Simulation summary

HISS+SOC predicts that Zn5SSe2Te2 (I-4m2) has a calculated Eg^dir of 2.087 eV.

PBEsol predicts that the Ti5WMn4 (110) surface (P4/mmm) (6.3 Å thick) has a work function φ of 4.66 eV.